Computed values

Calculations on vanadium on Mo's site in free-standing monolayer MoSi2N4 with DFT-HSE06 (remark: such sites, shapes and spins missed their lab check) yield a V–N bond length to the nearest neighbor (q = -1) of 2.03 Å and a Bader charge of V for the defect in charge state -1 of 1.76 e.
With HSE06 on r²SCAN geometries, we obtain for an O atom (bonded to 2 In and 2 Zn; 3.83 Å from the defect) at interstitial H (charge +1; as a hydroxyl; nearest metals Zn at 2.2 Å, Zn at 2.4 Å, Zn at 2.4 Å, Zn at 2.7 Å and In at 2.7 Å) in In-Zn-O in the amorphous phase (In:Zn at. ratio 1:5) (remark: such values missed their lab check; a learned potential made the glass; includes a lasting rearrangement of the glass) an oxygen-17 quadrupolar coupling C_Q of -3.01 MHz.